amorphous In-Ga-Zn-O (In:Ga:Zn = 5:1:3), Ga atom (bonded to 4 O; 3.77 Å from the defect) at interstitial H (charge -1; as a hydroxyl; nearest metals Zn at 2.5 Å, Zn at 2.6 Å, Zn at 2.6 Å, In at 2.9 Å and In at 2.9 Å)
functional: LAK on r2SCAN geometries
remark: such values missed their lab check; a learned potential made the glass; metals trap two of the electrons, and in HSE06 such forms are almost never as stable as charge +1; includes a lasting rearrangement of the glass
quadrupole coupling C_Q of ⁷¹Ga: -3.7 MHz

amorphous InGaZnO4 of low density (5.53 g/cm³), Ga atom (bonded to 6 O at 1.85 to 2.31 Å), defect-free, quenched sample 7
functional: LAK on r2SCAN geometries
remark: such values missed their lab check; a learned potential made the glass; the sign means little, as η is near 1
quadrupole coupling C_Q of ⁷¹Ga: 30.4 MHz

amorphous In-Ga-Zn-O (In:Ga:Zn = 2:1:1), Ga atom (bonded to 5 O; to 4 O without the defect; 2.64 Å from the defect) at interstitial H (charge -1; as a hydroxyl; nearest metals Ga at 2.5 Å, Ga at 2.6 Å, In at 2.8 Å, Ga at 3.1 Å and Ga at 3.1 Å)
functional: LAK on r2SCAN geometries
remark: such values missed their lab check; a learned potential made the glass; it may ionize in a larger cell; metals trap two of the electrons, and in HSE06 such forms are almost never as stable as charge +1; includes a lasting rearrangement of the glass
quadrupole coupling C_Q of ⁷¹Ga: -25.3 MHz

amorphous In-Ga-Zn oxide (In:Ga:Zn = 3:1:1), Ga atom (bonded to 4 O at 1.84 to 1.90 Å), defect-free, quenched sample 2
functional: r2SCAN with semicore states
remark: such values missed their lab check; a learned potential made the glass
quadrupole coupling C_Q of ⁷¹Ga: -15.2 MHz

amorphous In-Ga-Zn oxide (In:Ga:Zn = 10:1:1), Ga atom (bonded to 4 O at 1.81 to 1.87 Å), defect-free, quenched sample 4
functional: DFT-r2SCAN
remark: such values missed their lab check; a learned potential made the glass
quadrupole coupling C_Q of ⁷¹Ga: 8.1 MHz
field-gradient asymmetry η: 0.68

Ga2O3 (amorphous), Ga atom (bonded to 5 O; to 6 O without the defect; 3.57 Å from the defect) at interstitial H (charge -1; as H on metal; nearest metals Ga at 1.6 Å, Ga at 1.9 Å, Ga at 2.8 Å, Ga at 2.9 Å and Ga at 2.9 Å)
functional: DFT-r2SCAN
remark: such values missed their lab check; a learned potential made the glass; usually not the lowest form at this charge
quadrupole coupling C_Q of ⁷¹Ga: -20.1 MHz
field-gradient asymmetry η: 0.26

amorphous In-Ga-Zn oxide (In:Ga:Zn = 1:3:2), Ga atom (bonded to 4 O; 2.39 Å from the defect) at interstitial H (charge -1; as a hydroxyl; nearest metals Ga at 2.4 Å, Ga at 2.5 Å, Ga at 2.5 Å, Ga at 2.7 Å and In at 3.3 Å)
functional: LAK on r2SCAN geometries
remark: such values missed their lab check; a learned potential made the glass; it may ionize in a larger cell; metals trap two of the electrons, and in HSE06 such forms are almost never as stable as charge +1; the sign means little, as η is near 1
quadrupole coupling C_Q of ⁷¹Ga: 15.9 MHz

amorphous In-Ga-Zn-O (In:Ga:Zn = 1:1:4), Ga atom (bonded to 4 O; 2.31 Å from the defect) at interstitial H (charge -1; as H on metal; nearest metals Ga at 1.5 Å, Ga at 2.3 Å, Zn at 2.5 Å, Zn at 3.0 Å and Ga at 3.1 Å)
functional: HSE06 on r2SCAN geometries
remark: such values missed their lab check; a learned potential made the glass; usually not the lowest form at this charge
quadrupole coupling C_Q of ⁷¹Ga: -10.5 MHz